At the PBEsol ΔSCF on r2SCAN+rVV10 geometries level, a surface Mg atom (bonded to 5 O, and to O of the adsorbate; 0.1 Å above the adsorbate-free surface's top heavy atom; one of 2 alike) beside reacted HCOOH (split into CHO2 (on Mg) and H (on O)) on MgO(100) (clean surface) (adsorption density 0.71 nm⁻²) (remark: other products may be lower) shows a core-level Mg 2p3/2 binding-energy shift (relative to the substrate's own line) of 0.70 eV.